compound & case & functional & remark & quadrupole coupling C_Q of ¹⁷O [MHz] & field-gradient asymmetry η \\
\hline
low-density amorphous InGaZnO$_4$ (4.75 g/cm³) & O atom (bonded to 2 In, 1 Ga and 1 Zn; 2.85 Å from the defect) at an O vacancy holding one H (charge -1; as H on metal; the missing O was bonded to 1 In, 1 Ga and 1 Zn; nearest metals Zn at 1.6 Å, Ga at 2.0 Å, In at 2.5 Å, Ga at 3.2 Å and Zn at 3.7 Å) & r²SCAN & such values missed their lab check; a learned potential made the glass; metals trap two of the electrons, and in HSE06 such forms are almost never as stable as charge +1 & 3.15 & 0.46 \\